First-principles data

Q: What does r²SCAN+rVV10 give for (NH4)2TiF6 (space group P-3m1, No. 164)?
A: The energy of formation is -1.8 eV/atom.